Computed values

* Nb at the Rh(111)/TiN(111) coincidence interface with Ti-terminated TiN, substituting on the most compressed Rh site, one solute atom per 1.00 nm², matched at 16:13 surface cells, rotated by 13.9°, TiN strained by -0.4% and -0.4%: r2SCAN (remark: not checked against measurements; an idealized interface, with no sites tried inside the TiN) segregation energy from a substitutional site in bulk Rh (negative if bound) 0.33 eV
* Ge segregated at the Σ3 (111)[1-10] symmetric tilt grain boundary in fcc Rh, substituting for Rh on the boundary plane, one solute atom per 0.75 nm²: r2SCAN (remark: this method missed its lab check) segregation energy from a substitutional site in bulk Rh (negative if bound) -0.05 eV